HSE06@PBE run on GaAlN2 (space group P4/mmm), (110) surface, 8.3 Å film finished: electron affinity χ = 3.03 eV